Simulation summary

KInSe₂ (#15) by r²SCAN -> enthalpy of formation -1.11 eV/atom